DFT results

[ωB97X-D3(BJ)] gaseous MoCl5(NHMe), name: pentachloro(methylamido)molybdenum: shortest central atom–ligand distance d(Mo–Cl) = 2.266 Å, max. central atom-ligand distance d(Mo-Cl) = 2.318 Å, d(Mo–N) = 1.917 Å, minimum bond angle θ(Cl–Mo–Cl) = 83 deg, widest Cl–Mo–Cl angle = 171 deg, Cl-Mo-N bond angle (min.) = 84 deg